Calculated properties

| compound | space group | functional | result |
|---|---|---|---|
| Sc2ZnS | No. 63 | r²SCAN | reflectance (450 nm) 32 %; reflectance (550 nm) 48 %; reflectance (633 nm) 61 %; reflectance (650 nm) 62 % |
| BiCoRhO6 | No. 149 | r2SCAN+U | absorption of a small sphere in water (400 to 700 nm) 16 μm²/μm³; absorption of a small sphere in water (700 to 1350 nm) 16 μm²/μm³ |
| Ca3Mg2Ag6 | No. 229 | r²SCAN | interband ε2 (3 eV) 2.9; interband ε2 (5 eV) 3.5 |
| C6H16Cl2P2Sn | No. 2 | r2SCAN+rVV10 | gap slope with pressure 12.9 meV/GPa; computed gap slope with log volume -0.16 eV; computed least direct gap slope with log volume -0.31 eV; hydrostatic bulk modulus 12.3 GPa |
| CuScSn2S5 | No. 36 | r²SCAN | gap slope with pressure -15.6 meV/GPa; computed gap slope with log volume 0.79 eV; computed least direct gap slope with log volume -1.11 eV; hydrostatic bulk modulus 50.6 GPa |
| CaSn2Te4 | No. 63 | r2SCAN+rVV10 | states at Fermi level with spin-orbit coupling 0.06 per eV per atom |
| Sc6Co2In | No. 71 | r²SCAN | elastic constant (C11) 119 GPa; elastic constant (C12) 44.3 GPa; elastic constant (C13) 53.0 GPa; elastic constant (C22) 119 GPa; elastic constant (C23) 52.5 GPa; elastic constant (C33) 129 GPa |
| Sc4SnC2Sb | No. 187 | r²SCAN | resistivity times mean free path along worst axis 196 ×10⁻¹⁶ Ω m² |
| C22H30N4O12Zn3 | No. 2 | r2SCAN+rVV10 | hole mass (along a) 2.9 m_e |
| Sc4PdGaAl2 | No. 166 | r²SCAN | bulk modulus 90 GPa |
| GdErO2Se | No. 156 | r²SCAN | volume 17.3 Å³ per atom |
| CsNaC2 | No. 57 | r²SCAN | electron mass (along c) 0.55 m_e; electron mass (along b) 0.59 m_e; electron mass (along a) 36 m_e |